{"compound": "Tl2SeSO5", "space_group": "#1", "system": "lattice fixed to that of Cs2SeSO5", "method": "HSE06", "theoretical band-gap energy [eV]": 4.52}